First-principles data

PBEsol (partly with r²SCAN force constants) + T-matrix and Boltzmann transport predicts that Pb on In's site in ZnInGaO4 (R3m) (ordered model, charge +1, no free-carrier scattering, 1e20 defects/cm³, averaged over directions) (remark: the same calculation in r2SCAN missed its lab check on dopants that give free carriers; the defect's scattering is probably a little low; the real, disordered material conducts heat much less well; probably a little high, from the phonon mesh) has a reduction in lattice thermal conductivity at 300 K of 12 % and a 1/κ$_{defective}$ − 1/κ$_{pristine}$ at 300 K of 5.9 m K/kW.